DFT results

Calculations on an O atom (bonded to 1 In and 3 Zn; 3.97 Å from the defect) at interstitial H (charge +1; as a hydroxyl; nearest metals Ga at 2.3 Å, Zn at 2.4 Å, Zn at 2.6 Å, In at 2.8 Å and In at 2.8 Å) in a-InGaZnO4 with r2SCAN meta-GGA (remark: such values missed their lab check; a learned potential made the glass; includes a lasting rearrangement of the glass) yield a quadrupole coupling C_Q of ¹⁷O of 4.70 MHz and a field-gradient asymmetry η of 0.52.